Calculated properties

## Cu4Al [R-3m]
LAK results
density of states within about 0.2 eV of the Fermi energy: 0.301 states/eV per atom

## WAu3 [Pmmn], uniaxial strain ∥ [010]: +1.5%, transverse dimensions constant
HSE06 hybrid DFT results
density of states within about 0.2 eV of the Fermi energy: 0.808 states/eV per atom
strain energy per atom: 2.652 meV atom⁻¹
uniaxial stress (tension positive): 3.263 GPa

## LaMnP2 [R-3m]
PBEsol+SOC results
density of states within about 0.2 eV of the Fermi energy: 0.730 states/eV per atom
largest atomic spin magnetic moment: 2.954 μ_B
maximum absolute local orbital moment: 0.010 μ_B

## Ni3AgSn2Sb [Cm]
GGA-PBEsol results
density of states within about 0.2 eV of the Fermi energy: 0.462 states/eV per atom
shear modulus (VRH average): 41.73 GPa
E_VRH: 111.8 GPa
Poisson's ratio (Hill): 0.339
aggregate compressional wave velocity VP: 4.355 km s⁻¹
polycrystalline transverse sound velocity: 2.149 km s⁻¹

## CaTl2Po4 [I4/mmm]
GGA-PBEsol results
density of states within about 0.2 eV of the Fermi energy: 0.507 states/eV per atom

## Ni3In2Bi [P6/mmm]
DFT-LDA results
density of states within about 0.2 eV of the Fermi energy: 0.659 states/eV per atom

## NbW2Mo4 [C2/m], +1.6% uniaxial strain along [001]
GGA-PBEsol results
density of states within about 0.2 eV of the Fermi energy: 0.497 states/eV per atom
uniaxial stress (tension positive): 4.521 GPa

## ordered Ag2Te0.5Se2.5 [I4/m]
GGA-PBEsol results
density of states within about 0.2 eV of the Fermi energy: 0.474 states/eV per atom

## InGa3N3Sb [Cm], -2.4% (001) biaxial strain
AM05 results
density of states within about 0.2 eV of the Fermi energy: 0.171 states/eV per atom
mean biaxial stress (tension positive): -1.987 GPa

## 1T-TiSe2
DFT-LDA results
density of states within about 0.2 eV of the Fermi energy: 0.326 states/eV per atom
mean carrier speed at the Fermi energy: 4.137 10⁵ m/s

## Zr6N [P-31m], [11-20] axis strained uniaxially by +1%
GGA-PBEsol results
density of states within about 0.2 eV of the Fermi energy: 0.900 states/eV per atom
strain energy per atom: 0.836 meV atom⁻¹
uniaxial stress (tension positive): 1.423 GPa

## gamma-TiAl, uniaxial strain ∥ [110]: +2.25%, transverse dimensions constant
GGA-PBEsol results
density of states within about 0.2 eV of the Fermi energy: 0.941 states/eV per atom
mean carrier speed at the Fermi energy: 3.566 10⁵ m/s
strain energy per atom: 4.053 meV atom⁻¹
uniaxial stress (tension positive): 3.974 GPa

## BaPtCdGa2 [I-4m2]
r²SCAN+rVV10 results
density of states within about 0.2 eV of the Fermi energy: 0.619 states/eV per atom

## Zn2GaMg [Pmma]
HSE06 hybrid DFT results
density of states within about 0.2 eV of the Fermi energy: 0.268 states/eV per atom

## Ni3P2 [P-4m2]
TM results
density of states within about 0.2 eV of the Fermi energy: 0.752 states/eV per atom

## PdPtSi2 [P4mm]
HSE06 hybrid DFT results
density of states within about 0.2 eV of the Fermi energy: 0.131 states/eV per atom

## B11 TiAu
SCAN results
density of states within about 0.2 eV of the Fermi energy: 0.506 states/eV per atom
mean carrier speed at the Fermi energy: 4.169 10⁵ m/s

## Ta2Mn3Al [P4/mmm], -1.2% (110) biaxial strain
rMS-RPBEl results
density of states within about 0.2 eV of the Fermi energy: 0.641 states/eV per atom
spin polarization around the Fermi energy: -73.32 %
largest atomic spin magnetic moment: 1.005 μ_B
strain energy per atom: 5.436 meV atom⁻¹
mean biaxial stress (tension positive): -5.143 GPa

## UOs2 [Fd-3m]
PBEsol+U results
density of states within about 0.2 eV of the Fermi energy: 1.974 states/eV per atom
spin polarization around the Fermi energy: 11.71 %
largest atomic spin magnetic moment: 1.130 μ_B

## PdS2 [Pnnm], +1.2% (100) biaxial strain
revTPSS results
density of states within about 0.2 eV of the Fermi energy: 0.559 states/eV per atom

## Ag2Au6GeSb [C2], same cell size and shape as Ag2Au6InSb
HSE06 hybrid DFT results
density of states within about 0.2 eV of the Fermi energy: 0.223 states/eV per atom

## Ni2Pd4Ge3 [Amm2], +1% biaxial strain in the (001) plane
GGA-PBEsol results
density of states within about 0.2 eV of the Fermi energy: 0.325 states/eV per atom
strain energy per atom: 1.270 meV atom⁻¹
mean biaxial stress (tension positive): 1.611 GPa

## Y2BiO2 [I4/mmm]
r2SCAN meta-GGA results
density of states within about 0.2 eV of the Fermi energy: 0.118 states/eV per atom
shear modulus (VRH average): 36.96 GPa
E_VRH: 95.37 GPa
elastic stiffness c11: 151.5 GPa
elastic stiffness c12: 65.33 GPa
elastic stiffness c13: 35.45 GPa

## Nb6GaSn [Pm-3]
N12 results
density of states within about 0.2 eV of the Fermi energy: 1.521 states/eV per atom